DFT results

BaCaCoN$_2$ (space group C2/m), temperature: 300, mass of: Ba, mass: 87.6 by Boltzmann equation in r2SCAN, with Ba's mass set to 87.6 -> average phonon linewidth-to-frequency ratio at 300 K from the r2SCAN Boltzmann transport equation with the mass of one element modified 2.16 %, wave-like tunneling fraction of the lattice thermal conductivity at 300 K from the Boltzmann transport equation in r2SCAN with the mass of one element altered 2.72 %, four-phonon contribution to the total scattering rate of heat-carrying phonons at 300 K with one element's mass modified (BTE, r2SCAN) 5.6 %, κ-weighted median phonon MFP at 300 K with mass substitution on one element (Boltzmann transport, r2SCAN meta-GGA) 32.8 nm
RuSn (space group P213), (100) surface by r2SCAN -> surface energy σ 1.39 J/m^2